Computed values

## gallium nitride (space group P63mc, no. 186), Mg_Ga at an a-type edge threading dislocation, Burgers vector 1/3⟨11-20⟩, line along [0001], glide plane (1-100), core structure: 8 ring, one defect per 10.4 Å of line
r2SCAN results
distance between magnesium and its closest atom in the bulk, charge -1: 2.04 angstrom
Löwdin atomic charge on Mg in the bulk (q = -1): 1.64 e